Computed values

Within PBEsol on HSE06 geometries, a defect pair of a N-for-O substitution and a Zn-for-In substitution in c-indium oxide (charge +1, spin 1/2, on the In site with 6 O at a mean 2.19 Å, about C1 symmetry, nucleus: In with 5 O at 2.16 to 2.20 Å and 1 N at 2.27 Å, 2.27 Å from the atom with the most spin) (remark: the isotropic part lacks core polarization) is found to have a ¹¹⁵In isotropic hyperfine constant of -108 MHz and a ¹¹⁵In dipolar hyperfine coupling T (A∥ = A_iso + 2T) of 4.12 MHz.